DFT results

- clean (110) facet of W, inhibitor layer of C6H6 (bound by C6H6 → C6H5* + ½ H2), 0.7 molecules per nm² in a 1.48 nm² surface cell: r2SCAN+rVV10 van der Waals surface coverage 0.23, largest gap diameter 8.6 Å, mean height of the topmost atoms of the molecules above the surface 2.9 Å
- bare TiN(100), inhibitor layer of 1-octanethiol (bound by OctSH → C8H17S* + ½ H2), 1.78 nm² cell, 0.6 molecules per nm²: r2SCAN+rVV10 van der Waals surface coverage 0.31, largest gap diameter 8.6 Å, mean height of the topmost atoms of the molecules above the surface 4.4 Å